InAl3Sb4 (P-43m), at 2 GPa / evGW0@r2SCAN / calculated lowest direct band-gap energy E_dir: 1.537 eV
S5SeTi2Zr (P3m1, trigonal) / r2SCAN+rVV10 / lattice constant a: 3.528 Å / c: 17.51 Å / volumetric mass density: 3.750 g/cc / mean nearest-neighbour distance: 2.485 Å
AuGaSSe (P63mc, hexagonal) / r2SCAN+D3(BJ) / mean atomic volume: 22.7 Å^3/atom
In2SY2 (R-3m, rhombohedral), -1% biaxial strain in the (0001) plane / PBEsol / lowest ω_opt(Γ) (< 0 if imaginary): 45.20 cm-1
HfTaW (Imma, orthorhombic) / PET-MAD-S 1.6 (machine-learned potential) / bulk modulus B: 181 GPa
Al3Mn2Os (P4/mmm, tetragonal) / HSE06 (remark: doubtful; without LO-TO splitting) / highest-frequency Γ mode without LO–TO splitting: 416 cm-1
Cd2O4Rb2Sr (C2/m, monoclinic) / PBEsol / formation energy from the elements: -1.51 eV per atom
PbSc (P21/m, monoclinic) / r²SCAN / electronic DOS in a window of about ±0.4 eV centered on the Fermi energy: 0.593 states/eV per atom
InAl3P2SbAs (Amm2), at 1.5 GPa / SG4 (remark: without LO-TO splitting) / highest-frequency Γ mode without LO–TO splitting: 408 cm-1
AgAl (I41/amd), on the lattice of AgIn / PBEsol / ρλ product along [001]: 9.079 10⁻¹⁶ Ω m²
AgSSeY (Cmm2, orthorhombic) / r²SCAN / static dielectric constant κ: 17.3
La6Cu2SiGeSe14 (P3), -1.2% uniaxial strain along [1-100] / HSE06 / mean atomic volume: 25.5 Å^3/atom